Calculated properties

We ran DFT (LDA) on Sr- and Nb-codoped o-ZrO<sub>2</sub> (Pca2₁), Sr at 3.12% and Nb at 6.25% of the cation sublattice (stress-free, one quasi-random Zr29Nb2SrO64 cell, single domain, axis 1 the long one and 3 along the polarization as counted from fluorite) (remark: not checked against measurements) and found that its stiffness matrix element C44 is 84 GPa, its stiffness matrix element C55 is 90 GPa and its stiffness matrix element C66 is 126 GPa.

When a defect pair of a tantalum-for-zirconium substitution and a silicon-for-zirconium substitution (Ta<sub>Zr</sub>–Si<sub>Zr</sub>) in monoclinic zirconium oxide (in its lowest form at each charge) is calculated with DFT (r2SCAN) (remark: not checked against measurements), the relaxation volume in charge state +1 with the Fermi level at the valence band maximum is -5.2 Å3, the Ω<sub>rel</sub> for q = +1 with E<sub>F</sub> at the conduction-band minimum is -5.1 Å3, the rate of change of the formation energy with equibiaxial tensile strain in (001), charge +1, Fermi level at the top of the valence band is 159 meV/% and the dE_f/dε (uniaxial stress ∥ [100], tensile ε > 0, q = +1, E<sub>F</sub> = E<sub>VBM</sub>) is 21 meV/%.